First-principles data

Crystal  Space group  Method  Calculated direct band gap [eV]
cubic ordered Sc0.75In0.25N  Pm-3m  B3LYP  2.239